Computed values

La4As2O4S5 (P1); r²SCAN shifted to the HSE06 gap; theoretical absorption onset energy minus bandgap 0.12 eV; photon energy at which the direct absorption coefficient reaches 10 μm⁻¹ 3.46 eV; absorption coefficient at 589 nm from direct transitions 0.00 per μm; photovoltaic efficiency limit of a 0.5 μm film from direct optical transitions 7.5 %
Pr2O3 (Ia-3); r2SCAN; zz component of the O electric-field-gradient tensor in its principal axis system 1.22 ×10²¹ V/m²; quadrupole asymmetry parameter for oxygen 0.83; modulus of the oxygen nuclear quadrupole coupling e²Qq/h 0.757 MHz; highest ν_NQR(O) 0.206 MHz
AuNb2Se6 (C2/m); r²SCAN+rVV10; per-atom electron population of the occupied Au(5d) states 9.3; Au 5d-band center vs. E_F (occupied states) -5.45 eV; per-atom electron population of the occupied Nb(4d) states 4.0; per-atom electron population of the occupied Se(4p) states 4.3; Se 4p-band center vs. E_F (occupied states) -3.46 eV
Cs2Bi2NpS6 (C2/m); r²SCAN+rVV10; magnetic moment 0.0 μ_B/atom
HgSb2I6 (P-31m); r²SCAN+rVV10; per-atom electron population of the occupied Hg(5d) states 10; normalized first moment of the occupied Hg 5d projected density of states about the VBM -5.56 eV; per-atom electron population of the occupied Sb(5s) states 2.0; normalized first moment of the occupied Sb 5s projected density of states about the VBM -9.27 eV; per-atom electron population of the occupied Sb(5p) states 2.4; per-atom electron population of the occupied I(5p) states 5.2
LaMgAu4Zn2 (R-3m); r2SCAN; bulk modulus B 92 GPa
ordered Ba0.8Ca0.2F2 (I4/m); r2SCAN; per-atom electron population of the occupied Ba(5p) states 5.9; normalized first moment of the occupied Ba 5p projected density of states about the VBM -8.13 eV; per-atom electron population of the occupied F(2p) states 5.8; normalized first moment of the occupied F 2p projected density of states about the VBM -0.74 eV
Cs2AcBiSe4 (P2/m); r²SCAN+rVV10; electron DOS mass m_de 0.54 m_e; CB effective density of states at 300 K 9.8e+18 cm^-3; energy separation to the next conduction band 0.95 eV; hole effective mass 0.91 m_e; valence band DOS mass 1.3 m_e; effective density of states in the valence band at 300 K 3.5e+19 cm^-3
Ba2HoOsO6 (Fm-3m); r2SCAN (remark: 4f levels left out); formation energy relative to the convex hull 0.0 meV/atom; crystal density 8.28 g/cc; net magnetisation without the 4f contribution 0.00 μB per formula unit; formation energy E_f calculated with spin–orbit coupling (SOC) -2.791 eV/atom
La4Ag3Au (Pmm2); r2SCAN; worst-axis ρ_0λ 21.9 ×10⁻¹⁶ Ω m²
Ca2PtAs2 (C2/m); r2SCAN; minimum platinum–arsenic bond distance d_min 2.46 Å; minimum calcium–arsenic bond distance d_min 2.92 Å
Y4ScPd5 (P4/mmm); r2SCAN; bare intraband plasma frequency ħω_p 5.85 eV; minimum unscreened plasma energy over polarizations 5.30 eV; ħω of the lowest plasmon 11.10 eV; plasmonic quality factor −ε_1/ε_2 at 633 nm 0.88; percentage of solar radiation absorbed by an opaque slab 39 %; visible light transmittance of a 10 nm film 51 %
Y6As2PS3 (C2/m); r2SCAN; heat of formation -2.1 eV/atom
La2Pt8Sb (Amm2); r2SCAN; elastic stiffness constant C11 249 GPa; elastic stiffness constant C12 93.4 GPa; elastic stiffness constant C13 146 GPa; elastic stiffness constant C22 213 GPa; elastic stiffness constant C23 133 GPa; elastic stiffness constant C33 208 GPa
Cs2CuBr2Cl2 (Cmce); r²SCAN+rVV10; μ_Cu 0.54 Bohr magnetons; μ_Br 0.09 Bohr magnetons; μ_Cl 0.08 Bohr magnetons
FePd12Bi3 (P4/mmm); r2SCAN; minimum iron–palladium bond distance d_min 2.71 Å; shortest Pd–Pd bond length 2.71 Å; minimum palladium–bismuth bond distance d_min 2.86 Å
VPO4 (Pnma); r²SCAN+U; minimum phosphorus–oxygen bond distance d_min 1.52 Å; minimum vanadium–oxygen bond distance d_min 1.92 Å
La6FeSn2S14 (P3); r2SCAN; bulk modulus B 59 GPa
La2Y3Co (P-1); r2SCAN; heat of formation 0.0 eV/atom
Y2Tc2O7 (Fd-3m); r²SCAN shifted to the HSE06 gap; static refractive index n(0) 2.27; high-frequency dielectric constant 5.16; refractive index at 589 nm 2.37; Abbe number V_d 14; photon energy at which the direct absorption coefficient reaches 1 μm⁻¹ 3.06 eV; theoretical absorption onset energy minus bandgap 0.17 eV
Na3Ba3Bi2As (P-62m); r²SCAN+rVV10; avg. Bader charge (Na) 0.77 e; avg. Bader charge (Ba) 1.22 e; avg. Bader charge (Bi) -1.94 e; avg. Bader charge (As) -2.09 e
SrAcPd2 (Amm2); r2SCAN; shortest Pd–Pd bond length 2.93 Å; minimum actinium–palladium bond distance d_min 3.17 Å; minimum strontium–palladium bond distance d_min 3.19 Å
YTiAl4 (F-43m); r2SCAN; μ_Y 0.04 Bohr magnetons; μ_Ti 1.03 Bohr magnetons; μ_Al -0.05 Bohr magnetons
YFeO3 (P63/mmc); r²SCAN+U; minimum iron–oxygen bond distance d_min 1.93 Å; minimum yttrium–oxygen bond distance d_min 2.27 Å